HISS gives the (Hᵢ–Hᵢ) defect complex in baddeleyite-type HfO₂ (net spin 0 μB at charge 0 and 1 μB at charge -1) (remark: one charge is never the lowest (negative U)) a mass-weighted lattice relaxation ΔQ between the 0 and -1 charge states of 2.31 amu^½ Å and a largest atomic displacement between the 0 and -1 charge states of 0.92 Å.